| Crystal | Space group | System | Functional | Remark | Result |
|---|---|---|---|---|---|
| dissociation of adsorbed CH3NH into CH3N* and H* on Si-terminated C54 TiSi2(111) | - | - | RPBE//rev-vdW-DF2 | not checked against measurements | reaction energy (each species adsorbed separately) 0.13 eV |
| the reaction Si2H6* → SiH3SiH2* + H* on Ru(0001) precovered with 11.8 Si per nm² | - | 1.02 nm² cell | harmonic transition-state theory on optB88-vdW//rev-vdW-DF2 | the same calculation in rev-vdW-DF2 missed its lab check on clean surfaces' barriers; the surface itself rearranges; the layer rearranges into a lower form than its reference; the layer has a lower arrangement that the search missed | log10 of the backward rate constant in s⁻¹ (300 °C, per site at unit coverages) -1.7 |
| Al-doped 180° (010) domain wall (Al on the Hf site) in the polar orthorhombic Pca2_1 phase of Hf0.5Zr0.5O2 | - | with the tetragonal pattern kept and the polar layers in register, cations ordered in planes that alternate along c, at -2% biaxial strain across the polar axis, charge -1, defect at (0, 0, 0) of the non-polar parent's cell, one defect per 53 Å² of wall, wall moving with oxygen staying in its cation tetrahedron | r2SCAN on r2SCAN+rVV10 geometries | not checked against measurements | barrier for the same area of wall without the defect 0.078 eV |
| surface reaction AlClF2* → AlClF* + F* on the Al-terminated γ-TiAl(110) surface | - | - | rev-vdW-DF2 | this method missed its lab check | activation barrier from the adsorbed reactant 0.69 eV; energy of the transition state relative to the gas-phase reactant -1.52 eV |
| the aqueous cleavage of the Si-N bond of Si(NHSiH3)(NH2)2-NH2 (a cluster model of silicon nitride) by HF2⁻ | - | 3 further explicit waters, etchant at 1 mol/L, associative path | ωB97M-V/C-PCM//B3LYP-D4 | this method missed its lab check; ωB97M-V's Si-N barriers are far below those from measured etch rates | Gibbs energy barrier at 25 °C (largest rise from the reactants or any minimum reached first) 47.4 kJ/mol; log10 of the Eyring rate per bond in s⁻¹ (25 °C, 1 mol/L of etchant) 4.5 |
| wurtzite AlN | P63mc | Zn on Al's site, in its lowest form at each charge | r²SCAN | not checked against measurements | relaxation volume (charge 0) 3.4 Å³; slope of the formation energy with tensile biaxial strain in the (001) plane (charge 0) -126 meV/%; slope of the formation energy with tensile strain under uniaxial stress along [100] (charge 0) -45 meV/% |
| bixbyite In2O3 | - | substitutional vanadium on the indium site, charge +2, on the In site with 6 O at 2.13 to 2.23 Å, atom: O with 1 V at 1.80 Å and 3 In at 2.36 to 2.38 Å, 1.8 Å from the defect | PBEsol ΔSCF on r2SCAN geometries | such values missed their lab check | core-level O 1s binding-energy shift (relative to the perfect crystal) 1.00 eV |
| single In_Si defect 3.0 Å beneath the Si-terminated NiSi2(111) surface | - | - | BEEF-vdW on rescaled rev-vdW-DF2 geometries | the same calculation in rev-vdW-DF2 missed its lab check on pure metals | substitution energy (In taken from gaseous InH3 minus 3/2 H2, Si returned to solid Si) -1.11 eV; segregation energy (from the like site 4.6 Å deep, negative if this site is favored) -0.07 eV |
| model native oxide of W: a-WO3, 4.1 OH nm⁻² | - | reaction O-[C3H9Si]* + MoO2Cl2 → O-MoOCl2(O[C3H9Si])* at a full inhibitor layer of (dimethylamino)trimethylsilane (bound by SiMe3(NMe2) + H* → SiC3H9* + C2H7N; 2.7 per nm²), 1.46 nm² cell | r2SCAN+rVV10 | one patch of a glass that a learned potential made | Bader charge of the reacting Si atom at the transition state 2.99 e; Bader charge of the reacting Mo atom at the transition state 2.46 e |
| InGaZnO4 in a low-density amorphous state at 5.53 g/cm³ | - | In atom (neighbours O at 2.04, 2.06, 2.07 and 2.12 Å; nearest metal Zn at 3.31 Å; 2.55 Å from the defect) at an O vacancy (charge +2; the missing O was bonded to 3 In and 1 Ga; nearest metals Ga at 2.1 Å, In at 2.4 Å, In at 2.4 Å, In at 2.6 Å and In at 3.1 Å) | r²SCAN | such values missed their lab check, which had only other elements; a learned potential made the glass; the sign means little, as η is near 1 | quadrupole coupling C_Q of ¹¹⁵In -199 MHz; field-gradient asymmetry η 0.95 |
| Re substituting for Mo at the Σ3 (111)[1-10] symmetric tilt grain boundary in bcc Mo | - | one Re atom per 0.17 nm² of boundary, pulled along its normal at 0 K with the lateral lattice held, 30-site bicrystal 4.5 Å across at its narrowest with boundaries 14 Å apart | GGA-PBEsol | not checked against measurements; usually a few % past an instability | ideal tensile strength (the highest normal stress) 37.7 GPa |
| gas-phase dissociation SeMe(SMe)⁻ → SeMe + SMe⁻ | - | - | ωB97M-V//ωB97X-D3(BJ) | not checked against measurements | dissociation energy at 0 K 0.90 eV |
| amorphous oxide with a metal composition of In:Ga:Zn = 4:2:3 | - | O atom (bonded to 2 Ga and 1 Zn at 1.80 to 1.98 Å), defect-free, quenched sample 3 | r²SCAN | such values missed their lab check; a learned potential made the glass | quadrupole coupling C_Q of ¹⁷O 5.41 MHz; field-gradient asymmetry η 0.68 |
| O vacancy near the amorphous HfO2/amorphous In3GaZn2O8 interface | - | 2.9 Å into the amorphous In3GaZn2O8 from interface 1, total charge 0, reaction: the O vacancy + H2 → 2 H on its cations | r2SCAN+rVV10 + transition-state theory with a kT/h prefactor | one path at one site in one model; the reactants have a lower arrangement; not checked against measurements | log10 of the zero-point-corrected forward rate per second (at 125 °C) 0.4; log10 of the zero-point-corrected forward rate per second (at 400 °C) 5.8 |
| fluorine-passivated Si(100)-2×1 surface with a single F on every dimer atom | - | Cl atom (bonded to Mo; one of 2 alike) of intact adsorbed MoO2Cl2, coverage 0.85 per nm² | HSE06 ΔSCF on r2SCAN+rVV10 geometries | its lab check passed, but had no case like this; a bond of the surface opens; less sure, as electrons probably drifted into a level that the hole pulls down | core-level Cl 2p3/2 binding energy (from the vacuum level of the adsorbate-free surface, calibrated to one measured line) 204.75 eV |
| amorphous oxide with a metal composition of In:Ga:Zn = 1:4:1 | - | In atom (neighbours O at 2.10, 2.13, 2.14, 2.15 and 2.18 Å; nearest metal Ga at 2.98 Å; 7.6 Å from the defect) at an O vacancy holding one H (charge 0; as H on metal; the missing O was bonded to 1 In, 1 Ga and 2 Zn; nearest metals Zn at 1.7 Å, Zn at 1.9 Å, Ga at 2.2 Å, In at 2.4 Å and Ga at 3.5 Å) | r²SCAN | a learned potential made the glass; this form is never the stable one in HSE06 | net s spin on the atom (in its PAW sphere) 0.003 electrons; net p spin on the atom (in its PAW sphere) 0.001 electrons; net d spin on the atom (in its PAW sphere) 0.001 electrons |
| the gas-phase abstraction SiH3N(CH3)2 + CH3 → SiH2N(CH3)2 + CH4 | - | - | PW6B95-D3(BJ)//ωB97X-D3(BJ) | - | reaction enthalpy at 298 K -75.0 kJ/mol |
| amorphous oxide with a metal composition of In:Ga:Zn = 5:1:3 | - | Ga atom (with a share of the trapped electrons; neighbours O at 1.85, 1.89 and 1.90 Å; nearest metal In at 2.67 Å; 5.32 Å from the defect) at interstitial H (charge -1; as a hydroxyl; nearest metals Ga at 2.4 Å, In at 2.4 Å, In at 2.7 Å, Ga at 2.9 Å and In at 2.9 Å) | HSE06 ΔSCF on r2SCAN geometries | not checked against measurements; a learned potential made the glass; the structure isn't a minimum in HSE06; metals trap two of the electrons, and in HSE06 such forms are almost never as stable as charge +1; includes a lasting rearrangement of the glass; without the cell's charged background, about 0.2 eV higher per unit of positive charge | core-level Ga 2p binding-energy shift (relative to its element's mean in the defect-free film) -0.31 eV |
| As2 Co1 Zr6 | No. 189 | r2SCAN structure | LAK | - | mean Fermi velocity 3.51 ×10⁵ m/s |
| a-Si2N2O | - | reaction Si-N + H2O → Si-OH + H-N of one molecule with one Si-N bond, at one 1.75 Å bond picked as typical, with the attacked Si bonded to 1 O and 3 N, and the leaving N to 3 Si at angles of 87° and 134° to the bond | rev-vdW-DF2 on r2SCAN+rVV10 geometries | barely checked against measurements; a learned potential made the glass; probably about 0.2 eV too low, to judge by coupled cluster on molecules; the attacked bond doesn't fully break | transition-state energy (relative to the free gas and the empty glass) 2.46 eV |
| TaF3 adsorbed on N-terminated ε-TaN(10-11) | - | - | detailed balance with unit sticking on optB88-vdW//rev-vdW-DF2 | the same calculation in rev-vdW-DF2 missed its lab check on binding energies | log10 of the desorption rate constant in s⁻¹ (200 °C) -33.5; log10 of the desorption rate constant in s⁻¹ (300 °C) -24.6; log10 of the desorption rate constant in s⁻¹ (400 °C) -18.4 |
| gaseous Ti(OiPr)4 | - | name: tetraisopropoxotitanium (TTIP) | ωB97X-D3(BJ) | - | shortest Ti-O distance (center to ligand) 1.792 Å; longest Ti-O distance (center to ligand) 1.804 Å; smallest O-Ti-O angle 107 degrees; largest O-Ti-O angle 111 degrees |
| amorphous SiO2 surface with 4.1 OH groups per nm² | - | band of the Si-O stretch of O bonded to Hf and Si (mixed with the antisymmetric Hf-O stretch of O bonded to Hf and Si; the 3rd highest in wavenumber of 3 such; one mode per cell) at the reacting site after the step O-H* + (O)2HfCl2* → (O)3HfCl* + HCl (earlier: HfCl4 binds at O-H and loses Cl as HCl, then the grafted group loses Cl as HCl to another O-H), 1.5 nm² cell | GGA-PBEsol | one small patch, and a learned potential made the glass; the product may have lower forms | mean length of the stretching bonds 1.636 Å |
| migration of the O atom deeper into Al3Ti at its Al-terminated (110) surface | - | 1.4 O atoms/nm², from its most stable site on the surface to that up to 2.15 Å deep | RPBE + harmonic transition-state theory on rescaled rev-vdW-DF2 geometries and vibrations | not checked against measurements | log10 of the rate constant in s⁻¹ (200 °C) -7.0; log10 of the rate constant in s⁻¹ (300 °C) -3.5; log10 of the rate constant in s⁻¹ (400 °C) -1.1 |
| the aqueous cleavage of the Si-O bond of SiF3-OGe(OH)3 (a cluster model of SiGe's oxide) by water | - | 3 further explicit waters, in pure water, associative path | ωB97M-V/SMD//B3LYP-D4 | this method missed its lab check; the change with temperature is unreliable | Gibbs energy barrier at 80 °C (largest rise from the reactants or any minimum reached first) 37.3 kJ/mol; log10 of the Eyring rate per bond in s⁻¹ (80 °C, in pure water) 7.4; Gibbs energy barrier at 160 °C (largest rise from the reactants or any minimum reached first) 52.8 kJ/mol; log10 of the Eyring rate per bond in s⁻¹ (160 °C, in pure water) 6.6 |
| Si in place of one Rh atom 0.8 Å below the Si-terminated MnP-type RhSi(011) surface | - | axes b < a < c | rev-vdW-DF2 | metastable, as a structure with a displaced host atom lies lower | height of Si above the clean surface's top atoms -0.85 Å; displacement of Si from the lattice site 0.29 Å; distance from Si to the nearest Si 2.47 Å; distance from Si to the nearest Rh 2.63 Å; Bader charge of Si 0.19 e; largest displacement of a host atom 0.42 Å |
| an isolated pair of neutral Mn and Pb atoms | - | lowest electronic state found, relative to the separate atoms | scalar-relativistic ωB97M-V | not checked against measurements; lacks spin-orbit coupling, which matters here | interaction energy (1.6 Å apart) 16.65 eV; interaction energy (1.8 Å apart) 6.832 eV; interaction energy (2 Å apart) 2.308 eV; interaction energy (2.2 Å apart) 0.266 eV; interaction energy (2.4 Å apart) -0.582 eV |
| non-crystalline In-Zn oxide of metal composition In:Zn = 2:1 | - | Zn atom (bonded to 5 O; 3.97 Å from the defect) at an O vacancy (charge 0; the missing O was bonded to 3 In; nearest metals In at 1.6 Å, In at 2.0 Å, In at 2.3 Å, In at 3.6 Å and In at 3.6 Å) | LAK on r2SCAN geometries | such values missed their lab check; a learned potential made the glass; it may ionize in a larger cell | quadrupole coupling C_Q of ⁶⁷Zn 11.1 MHz |
| gas-phase dissociative ionization e⁻ + HfMe → Hf⁺ + CH3 + 2 e⁻ | - | - | ωB97M-V//ωB97X-D3(BJ) | not checked against measurements; spin-contaminated; an atom's spin-orbit lowering may be too small | thermochemical threshold energy at 0 K 9.43 eV |
| Sn(acac)2 adsorbed on hydroxylated α-Al2O3(0001), with 15.3 bridging OH per nm² | - | coverage 0.73 per nm², intact | r2SCAN+rVV10 | - | net Bader charge on the adsorbate 0.00 e; vacuum level shift on adsorption -0.21 eV |
| HCl_ads → Cl_ads + H_ads on CoAl(110), Al/Co-terminated | - | - | RPBE//rev-vdW-DF2 | not checked against measurements | reaction energy (each species adsorbed separately) -1.63 eV |
| bare Pd(111) | - | etch step ClF3(g) → ClF2 (on 3 Pd) + F (on 3 Pd) (ClF3 breaking its Cl-F bond), 1.05 nm² cell | r2SCAN+rVV10 | not checked against measurements; no saddle was found; r2SCAN+rVV10's magnetism here may be an artefact | activation barrier (from the start of the path) 0.00 eV |